{"compound": "A-type La2O3", "system": "Zr-for-La substitution neighboring an O vacancy, charge 0, spin 1/2, on the O site with 4 La at a mean 2.39 Å, about Cs symmetry, nucleus: Zr with 4 O at 2.06 to 2.24 Å, part of the defect and with the most spin", "method": "HSE06 hybrid DFT", "remark": "hardly checked against measurements for such a metal; this charge is never the stable one; the isotropic part is numerically unsure by about 3 MHz; the isotropic part lacks core polarization", "⁹¹Zr Fermi contact term A_iso [MHz]": 65.8}